Simulation summary

With optB88-vdW//rev-vdW-DF2, we obtain for Mo(N(CH3)2) adsorbed on Si-terminated Mo3Si(110) precovered with 14.8 Si per nm² (1.35 nm² cell) (remark: the same calculation in rev-vdW-DF2 missed its lab check on clean surfaces; the layer has a lower arrangement that the search missed) a formation energy relative to Mo(s), CH4(g), NH3(g) and H2(g) of 1.02 eV and an adsorption energy penalty vs. the clean surface (positive = weaker binding) of -0.62 eV.
Calculations on Ge on Zn's site in zinc-blende ZnSe in F-43m (net spin 1 μB at charge +1 and 0 μB at charge 0) with DD-r2SCAN (remark: such values missed their lab check) yield a FWHM at 0 K of the luminescence from electron capture by a centre of charge +1 of 0.24 eV and an emission linewidth at 0 K for hole capture by the 0 charge state of 0.21 eV.
Calculations on an Co atom inserted into amorphous GeS2 (charge +1, mean over cells' lowest sites) with r2SCAN (remark: a learned potential made the glass; the guest binds to a flaw of the glass in some cells; charge or spin leaves the guest in some cells) yield an electrons lost by Co according to Bader charge analysis of 0.86 e and a net magnetic moment (spin) of 2 Bohr magnetons.
Calculations on the reaction Si-C + H2 → Si-H + H-C of one molecule with one Si-C bond in a-SiCN:H with 21 at.% H (modeled as Si46N32C26H28) (at one 2.09 Å bond picked for a low transition state, with the attacked Si bonded to 2 N and 2 C, and the leaving C to 1 H and 3 Si at angles of 101°, 111° and 129° to the bond) with transition-state theory on r2SCAN+rVV10 (remark: not checked against measurements; the glass is a bond-switching model; other bonds change too; this glass's gap and easiest reactions may be those of defects; may be several orders of magnitude too high; no tunnelling or back reaction) yield a decadic logarithm of the rate coefficient in s⁻¹ for a molecule in the site neighbouring the bond at 25 °C of 0.4 and a log10 of the rate in s⁻¹, normalized per bond, at the equilibrium gas loading for 1 bar and 25 °C of -21.1.
Calculations on InAlP2 (P-4m2) doped with cadmium to 3.4×10²⁰ cm⁻³ (3.12% of the indium sites) (ordered alloy, periodic array of neutral dopants, at the undoped r2SCAN lattice, site symmetry -42m) with r2SCAN (remark: not checked against measurements) yield an average bond length around Cd of 2.544 Å, an off-site displacement of the cadmium atom of 0.00 Å and a mean radius R_1 of the replaced atom's first coordination shell in the dopant-free host of 2.538 Å.
Calculations on the reaction MoI4* + H* → MoI3* + HI* on Mo(110) precovered with 10.7 H per nm² (1.12 nm² cell) with harmonic transition-state theory on RPBE//rev-vdW-DF2 (remark: it may split as it lands; the barrier may be too high, as the path starts above the reactants' lowest state; close to its periodic image, so may depend on the cell's size; only an estimate, as no saddle converged; may be too fast, as any rise to the separated fragments isn't counted) yield a lg(k_f/s⁻¹) at 200 °C, site-normalised, unit coverages of -11.2, a lg(k_f/s⁻¹) at 300 °C, site-normalised, unit coverages of -6.9 and a lg(k_f/s⁻¹) at 400 °C, site-normalised, unit coverages of -3.9.
With HISS, we obtain for a Cr dopant on a Si site in sinoite (disilicon dinitride oxide) (net spin 2 μB at charge 0 and 3 μB at charge -1) (remark: such values missed their lab check) a FWHM at 0 K of the luminescence from electron capture by a centre of charge 0 of 0.65 eV and an emission linewidth at 0 K for hole capture by the -1 charge state of 0.65 eV.
Calculations on a Se dopant on an O site in monoclinic hafnium(IV) oxide in #14 (charge +3, spin 1/2, on the O site with 3 Hf at a mean 2.08 Å, about C1 symmetry, nucleus: O with 1 Se at 1.98 Å and 3 Hf at 2.13 to 2.24 Å, 1.98 Å from the atom with the most spin) with HSE06 (remark: this charge is never the stable one) yield an isotropic part of the ¹⁷O hyperfine tensor of -23.3 MHz, an anisotropic part b of the ¹⁷O hyperfine interaction (A∥ = a_iso + 2b) of -15.9 MHz, a ¹⁷O nuclear quadrupole coupling e²Qq/h of -5.30 MHz, a quadrupolar asymmetry parameter η_Q of 0.14, an integrated spin magnetization in the atom's Voronoi volume of 0.093 electrons and a s contribution to the site's PAW-sphere spin magnetisation of 0.003 electrons.
With r2SCAN, we obtain for Mg on In's site next to P on In's site in zinc-blende InP in F-43m (charge 0, C1 symmetry, local vibrational mode: the 11th highest of 12 found about its light atoms, in a phonon gap) (remark: its lab check passed, but had no case like this; further local modes may be missing) a wave number within the harmonic approximation of 198 1/cm and a harmonic mode frequency ω (defect Mg as ²⁶Mg instead of ²⁴Mg) of 197 1/cm.
With HSE06, we obtain for a Ta dopant on a Ti site in rutile (titanium(IV) oxide) (charge 0, spin 1/2, about C2v symmetry, nucleus: Ti with 6 O at 1.86 to 2.03 Å, 2.86 Å from the atom with the most spin, the higher in isotropic coupling's size of 2 such) (remark: not checked against measurements; the defect's images may have set the spin's place) a ⁴⁷Ti QCC of 21.1 MHz and a quadrupolar asymmetry parameter η_Q of 0.01.
Calculations on the etch step *OH + *OH → *O + H2O(g) (H2O forming from OH and a neighbouring OH; once the site has reacted with 2 HF) on ZnO(10-10) (wurtzite, P6_3mc, clean surface) (1.34 nm² cell) with rev-vdW-DF2//r2SCAN+rVV10 (remark: not checked against measurements; the initial surface may have a lower form) yield a reaction barrier of 1.65 eV and a reverse barrier from the adsorbed products of 1.16 eV.
Calculations on (111) cleavage through a layer of substitutional In on Cu sites in Cu (copper) in #225 (9.04 In per nm² or 1 per 2 primitive cells of the plane, neutral cell, cut between atomic planes 2.06 Å apart) with RPBE on rescaled r2SCAN geometries (remark: not checked against measurements) yield a relaxed work of separation W_sep (both surfaces combined) of 0.885 J m-2.
With DD-PBE0 on r2SCAN geometries, we obtain for an Co atom inserted into amorphous Y2O3 (charge -1, Fermi level at mid-gap, mean over cells' lowest sites) (remark: not checked against measurements; a learned potential made the glass; charge or spin leaves the guest in some cells; the glass settled further in some cells) a solution energy relative to an isolated Co atom of -0.14 eV.
With PBEsol, we obtain for the band of the symmetric C-H stretch of CH3 bonded to O (the higher in wavenumber of 2 such; one mode per cell) at the reacting site after the step O-H* + O-Hf(OMe)3* → (O)2Hf(OMe)2* + MeOH (earlier: Hf(OMe)4 monomer binds at O-H and loses OMe as MeOH) on amorphous SiO2 surface model (OH coverage = 4.1 nm⁻²) (1.5 nm² cell) (remark: not checked against measurements; one small patch, and a learned potential made the glass; the product may have lower forms) an infrared intensity I_⊥ (per cell, field perpendicular to the surface plane) of 49 km/mol.
With B3LYP-D4/C-PCM, we obtain for the third transition state of the Si-Ge cleavage reaction in the aqueous etching of SiGe by HF (modeled with the Si(GeH3)(OH)2-GeH3 cluster) (2 further explicit waters, etchant at 1 mol/L, associative path; at this point: 2 H transfers) a length of the Si–Ge bond to the leaving group of 4.134 Å and an absolute value of the imaginary frequency of 768 1/cm.
With optB86b-vdW on r2SCAN geometries, we obtain for Au diffusion via vacancies in Pd2Si (dipalladium silicide) in #189 (on Pd's site, paired with a vacancy of Pd) (remark: not checked against measurements) a vacancy–solute binding energy, positive for attraction of 0.07 eV.
Calculations on a substitutional Cd impurity in diamond cubic elemental silicon (net spin 3 μB at charge +1 and 2 μB at charge 0) with r2SCAN (remark: the spin is unsure; one charge would lose its carrier to a band; this method missed its lab check) yield a (0/+) charge transition level above the VBM of 0.00 eV and a (0/+) charge transition level below the CBM of 0.78 eV.
With optB88-vdW//rev-vdW-DF2, we obtain for CH3O on Ru(0001) with 5.9 preadsorbed CO per nm² (1.02 nm² cell) (remark: the same calculation in rev-vdW-DF2 missed its lab check on clean surfaces) an energy of formation from CH4(g), H2O(g) and H2(g) of 0.16 eV and an adsorption energy penalty vs. the clean surface (positive = weaker binding) of -0.11 eV.
With r2SCAN+rVV10, we obtain for the etch step CF3I(g) → CF3 (on 1 O) + I (on 1 Ge) (CF3I breaking its C-I bond) on pristine rutile GeO2(110) (1.07 nm² cell) (remark: sensitive to the slab's thickness; charges from the smooth valence density) a total Bader charge of the gas-derived atoms at the transition state of 0.22 e and a total Bader charge of the gas-derived atoms in the adsorbed product state of 0.27 e.
With ωB97M-V/SMD//B3LYP-D4, we obtain for the aqueous oxidation of the Si-Si bond of SiH2(SiH3)-SiH3 (a cluster model of silicon) by H2O2 (2 further explicit waters, etchant at 1 mol/L, multistep oxidation) (remark: this method missed its lab check) a Gibbs energy of activation at 25 °C taken as the largest increase from the reactants or any preceding minimum of 118.5 kJ/mol, a decadic logarithm of the Eyring–Polanyi rate per bond in s⁻¹ at 25 °C with etchant at 1 mol dm⁻³ of -8.0 and an Eyring log(k_2/M⁻¹ s⁻¹) per bond at 25 °C and infinite dilution of -8.0.
Calculations on an isolated pair of neutral Hf and Hg atoms (lowest electronic state found, spin-unrestricted) with scalar-relativistic PBE0 (remark: unlike r2SCAN's) yield a net number of unpaired spins at a separation of 2 Å of 2.
With ωB97M-V//ωB97X-D3(BJ), we obtain for the reactant complex (RC) of the oxidative addition IrH(PF3)3(g) + N2H4(g) → IrH(NH2)2(PF3)3(g) (singlet) (remark: not checked against measurements; strong spin-orbit coupling is left out) an enthalpy minus the summed enthalpies of the isolated reactants, all at 298 K of -91.3 kJ/mol.
Calculations on gaseous BH2(iPr) (name: isopropylborane) with binary-encounter-Bethe (BEB) theory on Hartree-Fock orbitals with an ωB97M-V threshold (remark: this method missed its lab check) yield a maximum total electron-impact ionization cross section of 10.8 Å².
Calculations on an ordered monolayer of the thiol C6HF5S (R-SH → RS* + ½ H2, R = pentafluorophenyl) on clean RuAl(110) (2.66 molecules per nm², 1 per cell) with r2SCAN+rVV10 on rev-vdW-DF2 geometries (remark: not checked against measurements; r2SCAN+rVV10's magnetism here may be an artefact) yield a Φ_bare of 4.81 eV.